Computed values

Compound  System  Theory  Remark  Quadrupole coupling C_Q of ¹⁷O [MHz]
amorphous InGaZnO4  O atom (bonded to 2 In and 1 Ga; 3.93 Å from the defect) at interstitial H (charge -1; as H on metal; nearest metals Zn at 1.6 Å, Zn at 1.7 Å, In at 3.2 Å, In at 3.2 Å and Ga at 3.3 Å)  HSE06 on r2SCAN geometries  such values missed their lab check; a learned potential made the glass; usually not the lowest form at this charge  4.49